Computed values

| crystal | space group | measured | theory | remark | result |
|---|---|---|---|---|---|
| RuBr2Cl6 | P-1 | - | r2SCAN meta-GGA | the magnetic order is undecided | highest magnetic moment on any atom 1.18 Bohr magnetons; magnetization 0.00 T; FM stabilisation energy against the most favourable competing order -1 meV per magnetic atom |
| In5P3Te3 | Pmm2 | - | r2SCAN+rVV10 | - | E_form -0.37 eV per atom |
| VOCl2 | C2/c | - | r2SCAN+rVV10 | - | mean atomic volume 18.6 Å3/atom |
| CoMnPRu | P4/nmm | - | r2SCAN meta-GGA | - | highest magnetic moment on any atom 3.36 Bohr magnetons; magnetization 1.23 T; magnitude of the spin polarization at the Fermi level 100 %; FM stabilisation energy against the most favourable competing order 66 meV per magnetic atom |
| TiFe2Co5 | I4/mmm | - | r2SCAN meta-GGA | - | E_form -0.17 eV per atom |
| Sr2Ni3Sb2O12 | P312 | - | r2SCAN meta-GGA | - | mean atomic volume 13.6 Å3/atom |
| sodium lanthanum disulfide | I4_1/amd | - | HSE06 hybrid DFT | - | theoretical band gap E_g 3.26 eV |
| uranium monosilicide | Pnma | density 10.4 g/cm³ (ζ, orthorhombic) | r2SCAN meta-GGA | - | ρ 11.97 g/cm³; cohesive energy E_c 5.45 eV per atom; DOS(E_F) 1.04 per eV per atom |